SnSiGe2 (P3m1, No. 156) (+2% biaxial strain in (0001), no Poisson relaxation) was studied in DFT (LDA), where its density of states within about 0.2 eV of the Fermi level equals 0.056 states/eV per atom, its energy relative to the unstrained cell equals 9.493 meV/atom and its mean in-plane stress, positive in tension equals 3.098 GPa.